## trigonal Cd5Te4Se (space group P3m1)
DFT-r2SCAN results
density: 5.63 g/cm³
energy above competing phases: 14 meV/atom
cohesive energy: 2.29 eV/atom

## monoclinic IrMg3La (space group P21/m)
r²SCAN+rVV10 results
energy of formation: -0.3 eV/atom

## orthorhombic lanthanum tritelluride (space group Cmcm)
vdW-DF-cx results
density: 6.90 g/cm³
energy above competing phases: -10 meV/atom
states at Fermi level: 0.25 per eV per atom
experimental value: density 6.88 g/cm³ (orthorhombic (pseudotetragonal))

## monoclinic copper chromium selenophosphate (space group C2)
DFT-r2SCAN results
remark: the magnetic order is undecided
largest atomic moment: 2.94 μB
magnetisation: 0.15 T
lead of parallel spins over the best other order: 0.0 meV per magnetic atom